Simulation summary

| formula | case | method | remark | co-adsorption energy of both molecules before reaction (negative if bound) [eV] | reaction energy (from the separated reactants to the separated products) [eV] | reaction energy (from the separated reactants to the separated products, at the best site found) [eV] | reaction energy (from the separated reactants to the adsorbed products, before desorption) [eV] |
|---|---|---|---|---|---|---|---|
| α-cristobalite SiO2(101) with 4.9 NH2 per nm² | etch step (*O)3SiF + HF(g) + NH3(g) → (*O)2SiF2 + *OH + NH3(g) (HF breaking the Si-O back bond, with NH3 as the proton's relay), 1.63 nm² cell | r2SCAN+rVV10 | not checked against measurements; the surface is metastable, as it has a lower form | -1.27 | -0.03 | -0.51 | -0.48 |